According to LDA, La4Se3O in Pm-3m (remark: doubtful: the cell and its end members may not have kept one structure) has an alloy formation enthalpy from the Fm3̄m parent compounds LaSe and LaO of 258.9 meV per atom.